Simulation summary

We ran r²SCAN+rVV10 on cubic Ca3PBr3 in I4_132, No. 214 and found that its distance to the next valence band is 0.00 eV.

We ran r²SCAN on monoclinic Cs2Ba2TeO6 in C2/m, No. 12 and found that its distance to the next valence band is 0.10 eV.

We ran r²SCAN on tetragonal ordered Sr3In0.5Al0.5 in I4/mmm, No. 139 and found that its electrons per atom (filled shells, In 5s) is 1.7, its band centre from the Fermi level (filled shells, In 5s) is -5.16 eV, its electrons per atom (filled shells, In 5p) is 3.1, its band centre from the Fermi level (filled shells, In 5p) is -1.16 eV, its electrons per atom (filled shells, Al 3p) is 2.9 and its band centre from the Fermi level (filled shells, Al 3p) is -1.10 eV.

We ran r²SCAN+rVV10 on rhombohedral La2SnTe in R-3m, No. 166 and found that its permittivity at 633 nm (ε1) is 6.8 and its permittivity at 633 nm (ε2) is 11.